Calculated properties

[r²SCAN+rVV10] Au3 O4 (P21/c): density of electronic states g(E) within roughly 0.4 eV on either side of the Fermi level = 0.366 states/eV per atom
[PET-OMAD-S (machine-learned potential)] Cu3Sn (P63/mmc), Nb substituting for Sn, 1 in 6: substitutional energy = 1.26 eV